tetragonal CoNSr (No. 139) by r2SCAN meta-GGA → energy of the lowest non-altermagnetic order relative to the lowest altermagnetic order -122.9 meV per magnetic atom
Zr12Nb3Ni15In10Bi5 (C2), (114) surface, no spin by r2SCAN meta-GGA → specific surface energy 1.67 J/m^2
monoclinic AlNiO2 (No. 11), (11-1) surface by r2SCAN+U → specific surface energy 1.07 J/m^2
triclinic S7TiV2 (No. 2) by HSE06+D3 → calculated band gap 0.51 eV
orthorhombic FeNi2 (No. 65), (100) surface by r2SCAN meta-GGA → specific surface energy 2.46 J/m^2
Na2MgPb (P63/mmc) by r2SCAN meta-GGA → density ρ 4.08 g cm⁻³, energy relative to competing phases -34 meV per atom, cohesive energy of the solid 1.93 eV/atom, N(EF) 0.02 per eV per atom
SrSnC (Immm) by r2SCAN meta-GGA → density ρ 4.82 g cm⁻³, energy relative to competing phases 12 meV per atom, cohesive energy of the solid 4.74 eV/atom, N(EF) 0.25 per eV per atom
rhombohedral B2Be7C3 (No. 160) by r2SCANh → magnetic moment 0.00 μB per atom
Fe6Al5Ge (P2/m) by r2SCAN meta-GGA → highest magnetic moment on any atom 2.46 Bohr magnetons, saturation magnetisation μ_0M_s 0.00 T, magnitude of the spin polarisation P at the Fermi energy 0.00 %
tetragonal H3NiPd11Tl4 (No. 99) by r2SCAN meta-GGA → atomic volume 14.1 Å3/atom
trigonal Al6N3O (No. 156) by r2SCAN meta-GGA → atomic volume 11.8 Å3/atom
monoclinic BaGe2N5Nb (No. 14) by r2SCAN meta-GGA → calculated smallest direct band-gap energy Eg,dir 3.19 eV
Zn3Ti2N4 (Pmc21) by r2SCAN meta-GGA → heat of formation -0.91 eV/atom
monoclinic Ag2Bi2CaMg (No. 11), (100) surface by r2SCAN+rVV10 → specific surface energy 0.75 J/m^2
monoclinic BF5Fe (No. 15) by r2SCAN+U → highest magnetic moment on any atom 3.38 Bohr magnetons, saturation magnetisation μ_0M_s 0.00 T, energy change from FM to the most stable non-FM ordering -19 meV per magnetic atom
rhombohedral Bi2CdInSr (No. 166) by r2SCAN meta-GGA → magnetic moment 0.00 μB per atom
orthorhombic NiO3Pd2 (No. 62) by r2SCAN meta-GGA → highest magnetic moment on any atom 1.49 Bohr magnetons, saturation magnetisation μ_0M_s 0.00 T, energy change from FM to the most stable non-FM ordering -16 meV per magnetic atom
orthorhombic Mo2O3 (No. 70) by r2SCAN+U → density ρ 6.15 g cm⁻³, energy relative to competing phases 102 meV per atom
Mg3TiSe5 (P-4m2) by r2SCAN+rVV10 → atomic volume 24.5 Å3/atom
tetragonal At4CsRb2Tl (No. 123) by HSE06 hybrid DFT → calculated band gap 2.89 eV
hexagonal B4CoTa3 (No. 187) by r2SCAN meta-GGA → density ρ 12.12 g cm⁻³, energy relative to competing phases 250 meV per atom, cohesive energy of the solid 7.18 eV/atom, N(EF) 0.26 per eV per atom
AcS2 (C2/m) by r2SCAN meta-GGA → atomic volume 27.5 Å3/atom
Ca3CuOsO6 (R-3c) by HSE06 hybrid DFT → calculated smallest direct band-gap energy Eg,dir 2.14 eV
orthorhombic Ag2Pd5Si3 (No. 62) by r2SCAN meta-GGA → heat of formation -0.44 eV/atom
monoclinic Te3Ti (No. 11), (10-1) surface by r2SCAN+rVV10 → work function Φ 4.59 eV
rhombohedral Bi4GeHg2 (No. 166) by r2SCAN+rVV10 → atomic volume 31.2 Å3/atom
cubic Fe12O20Th (No. 196) by r2SCAN meta-GGA → highest magnetic moment on any atom 3.43 Bohr magnetons, saturation magnetisation μ_0M_s 0.00 T, energy change from FM to the most stable non-FM ordering -447 meV per magnetic atom
tetragonal Cu2Mn (No. 139) by r2SCAN meta-GGA → density ρ 8.03 g cm⁻³, energy relative to competing phases 15 meV per atom, cohesive energy of the solid 3.72 eV/atom, N(EF) 0.27 per eV per atom
pyrochlore In2Mn2O7 by r2SCAN+U → highest magnetic moment on any atom 2.68 Bohr magnetons, saturation magnetisation μ_0M_s 0.61 T, energy change from FM to the most stable non-FM ordering 13 meV per magnetic atom
Zr2TaFe6 (R-3m) by r2SCAN meta-GGA → highest magnetic moment on any atom 2.59 Bohr magnetons, saturation magnetisation μ_0M_s 1.03 T, magnitude of the spin polarisation P at the Fermi energy 21 %, energy change from FM to the most stable non-FM ordering 77 meV per magnetic atom
beta-NV2 (No. 162) by r2SCAN meta-GGA → heat of formation -1.09 eV/atom; vs observed: formation enthalpy -264.5 kJ/mol (298 K)
hexagonal MgS3V2 (No. 194) by r2SCAN meta-GGA → magnetic moment 0.00 μB per atom